Formula & Symmetry & Case & Theory & Remark & Energy of the true interstitial above the lowest form, where it takes a host atom's site [eV] \\
\hline
CNb & Fm-3m & Na_i migration & r²SCAN & not checked against measurements & 0.33 \\